| Formula | Space group | System | Method | Result |
|---|---|---|---|---|
| PoSZr | Pnma | uniaxial strain ε = +3% along [100] | r2SCAN+D3(BJ) | volume per atom 28.9 Å3/atom |
| MgMn5Te6 | P3m1 | - | MVS | largest local magnetic moment (spin contribution) 4.508 μ_B |